Calculated properties

According to DFT-PBEsol, a neutral strontium-site vacancy (VSr) (site 1 of 3) in CaSr9Si6 (C2/m) (32-atom host supercell, chemical potentials taken from the elemental phases) has an energy of formation of 1.6 eV.
At the DFT-PBEsol level, a neutral magnesium-site vacancy (VMg) in Zn2MgS2Se (Cm) (36-atom host supercell, chemical potentials taken from the elemental phases) shows an energy of formation of 5.3 eV.
According to DFT-PBEsol, a neutral vanadium-site vacancy (v(V)) in WV2B6 (P6/mmm) (27-atom host supercell, chemical potentials taken from the elemental phases) has an energy of formation of 1.7 eV.
At the DFT-PBEsol level, a neutral In vacancy in Mg4Pd3In (P4/mmm) (32-atom cell, from the pure elements) (remark: doubtful) shows an energy of formation of 0.5 eV.